* amorphous InGaZnO₄ generated with a cooling rate of 3 K/ps, Ga atom (bonded to 5 O; to 4 O without the defect; 3.99 Å from the defect) at interstitial H (charge -1; as H on metal; nearest metals In at 1.9 Å, Zn at 1.9 Å, Zn at 2.5 Å, In at 3.2 Å and In at 3.3 Å): LAK on r2SCAN geometries (remark: such values missed their lab check; a learned potential made the glass; usually not the lowest form at this charge; includes a lasting rearrangement of the glass) quadrupole coupling C_Q of ⁷¹Ga 10.8 MHz